Computed values

At the r²SCAN level, Ta2VFe in P4/mmm, No. 123 (remark: doubtful) shows a density of states N(E) averaged over approximately E_F ± 0.4 eV of 0.759 states/eV per atom, a spin polarization around the Fermi energy of -14.17 % and a highest spin moment of any atom of 1.436 μ_B.

According to r²SCAN, the (110) surface of TiTaNbRu3 in P4mm (8.6 Å film) has a theoretical bandgap of 0.0 eV.